Calculated properties

MACE-MPA-0 (machine-learned potential) predicts that orthorhombic Ir2HfSc [Immm, orthorhombic] (remark: doubtful: it relaxed to a cell whose proportions differ from the given one's by over 8%) has a volume of 17 Å³ per atom.
r2SCAN gives a neutral Cd vacancy (site 1 of 6) in Cd3ZnS4 [P3m1] (48-atom cell) a mean outward shift of the defect site's first shell of neighbours of -0.163 Å and a largest shift of a host atom of 0.185 Å.
PET-OMAD-S (machine-learned potential) predicts that Pt-site Pd (Pd_{Pt}) in tetragonal AuPt2Sc3 [P4/mmm, tetragonal] (1 out of 8) has a substitution energy of 0.5 eV.
PBEsol predicts that Zn-site Li (Li_{Zn}) in a sheet of ZnIn2Se4 (zinc indium selenide) (1 out of 4) (remark: doubtful: the moment doesn't fit the electron count, so bands are partly filled on this k-mesh) has a net spin moment of the cell of 0.723 μB and a largest spin moment on one atom of 0.124 μB.